DFT results

With r2SCAN meta-GGA, we obtain for interstitial O (O_i) in Ba3Gd2Lu2O9 [R3] a binding energy of an extra oxygen atom to the host lattice of -0.01 eV, a volume change on inserting one O atom of 6.2 Å³ and a change in the cell's net magnetic moment due to a single oxygen interstitial of 0.00 μB.